First-principles data

formula  method  result
CH2CHC(C)O* + O* → CHCHC(C)O* + OH* on Ru(10-15)  rev-vdW-DF2  C-H distance in the transition state (breaking bond) 1.39 Å; H-O distance in the transition state (forming bond) 1.31 Å; magnitude of the transition state's imaginary frequency (rigid slab) 1583 cm-1; net Bader charge on the adsorbate in the transition state -1.83 e; zero-point correction to the forward barrier -0.18 eV
reaction Mo((CH3)3CN)2(N(CH3)2)2* + O* → Mo((CH3)3CN)2(CH3NCH2)(N(CH3)2)* + OH* on Mo(110)  rev-vdW-DF2  C-H distance in the transition state (breaking bond) 1.51 Å; H-O distance in the transition state (forming bond) 1.20 Å; magnitude of the transition state's imaginary frequency (rigid slab) 1215 cm-1; net Bader charge on the adsorbate in the transition state -2.55 e; zero-point correction to the forward barrier -0.14 eV
the reaction CH3CHC(O)CHCHCHCH* + O* → CH3CHC(O)CHCHCHC* + OH* on Ir(111)  rev-vdW-DF2  C-H distance in the transition state (breaking bond) 1.39 Å; H-O distance in the transition state (forming bond) 1.25 Å; magnitude of the transition state's imaginary frequency (rigid slab) 1589 cm-1; net Bader charge on the adsorbate in the transition state -1.23 e; zero-point correction to the forward barrier -0.16 eV
the reaction CH3CH2CH2* → CH3CHCH2* + H* on Rh(211)  rev-vdW-DF2  C-H distance in the transition state (breaking bond) 1.38 Å; magnitude of the transition state's imaginary frequency (rigid slab) 468 cm-1; net Bader charge on the adsorbate in the transition state -0.06 e; zero-point correction to the forward barrier -0.10 eV